Computed values

HSE06 predicts that a substitutional Cr impurity (Cr_Ge) in diamond-cubic germanium (expt. lattice, charge state -1, total spin 3/2, point group ≈ C3v) (remark: may be spin-contaminated; sensitive to the k-mesh) has a net spin magnetization summed over all Cr sites of 3.73 electrons and a net spin magnetization summed over all Ge sites of -0.72 electrons.